DFT results

With DFT-PBEsol, we obtain for CdZnSn2O6 in R3 (remark: doubtful) a static dielectric constant of 14.
With DFT-PBE, we obtain for zinc-blende ZnS in F-43m (-0.8% uniaxial strain along [110]) a static dielectric constant of 9. Measurements on unstrained ZnS (sphalerite, F-43m) find a static permittivity of 8.3 (mineral).
With DFT-PBEsol, we obtain for cubic perovskite RbMgF3 in Pm-3m a static dielectric constant of 6.
With DFT-PBEsol, we obtain for C3Si in P-4m2 (-2% biaxial strain in the (001) plane) a static dielectric constant of 9.
With DFT-PBE, we obtain for layered hexagonal AlN in P63/mmc (+1.5% biaxial strain in the (10-10) plane) (remark: doubtful) a static dielectric constant of 240. Measurements on unstrained AlN (wurtzite, P63mc) find a static permittivity of 9.14 (average).
With DFT-PBEsol, we obtain for tetragonal lead titanium oxide in P4mm (+2% biaxial strain in the (001) plane) a static dielectric constant of 295. When unstrained PbTiO3 (P4mm) is measured, the static permittivity is 200 (ceramic, approximate).
With r2SCAN+D3(BJ), we obtain for schiavinatoite (BNbO4) a static dielectric constant of 17.
With DFT-PBE, we obtain for normal spinel dimagnesium titanate a static dielectric constant of 10. Measurements on it find a static permittivity of 14 (ceramic).
Calculations on ordered Ge0.5Sn0.5O2 in Cmmm with DFT-PBEsol (remark: doubtful) yield a static dielectric constant of 14.
With DFT-PBE, we obtain for calcite-type magnesium carbonate a static dielectric constant of 7. Experiment gives MgCO3 (R-3c) a static permittivity of 8.1 (291 K, at 200 kHz).
With DFT-r2SCAN, we obtain for SbNbO4 in Pna21 (-1% biaxial strain in the (001) plane) a static dielectric constant of 61.
Calculations on ordered Sc0.25Al0.25In0.5N in P2/m (-2% biaxial strain in the (001) plane) with DFT-PBE yield a static dielectric constant of 43.
With DFT-PBE, we obtain for InGaAlP3 in Imm2 a static dielectric constant of 13.
With DFT-PBEsol, we obtain for ScZnInO4 in R3m (+1% biaxial strain in the (0001) plane) a static dielectric constant of 14.
With DFT-PBE, we obtain for BeZnO2 in P3m1 (-1% uniaxial strain along [1-100]) a static dielectric constant of 10.
With DFT-PBEsol, we obtain for ordered Ga0.5Al0.5As in R3m (remark: doubtful) a static dielectric constant of 14.
Calculations on Zn2InAlO5 in P63/mmc (+1% biaxial strain in the (0001) plane) with DFT-PBEsol yield a static dielectric constant of 10.
Calculations on BeS2Zn in R3m with DFT-r2SCAN yield a static dielectric constant of 8.
Calculations on MgNaP in P6_3mc (+1.5% biaxial strain in the (0001) plane) with DFT (LDA) (remark: doubtful) yield a static dielectric constant of 11.
Calculations on CsLiWO4 in I-4 with DFT-PBE yield a static dielectric constant of 6.
Calculations on ordered Mg0.75Zn0.25O in Cmmm with DFT-PBEsol yield a static dielectric constant of 13.
With DFT-PBEsol, we obtain for ordered AlP0.5As0.5 in P3m1 (+1.2% shear strain between [1-100] and [0001]) a static dielectric constant of 11.
With DFT-PBEsol, we obtain for GePtZr in F-43m (at 2 GPa) a static dielectric constant of 20.
Calculations on AgCs2F6Y in Fm-3m (+4.5% biaxial strain in the (110) plane) with DFT-r2SCAN yield a static dielectric constant of 14.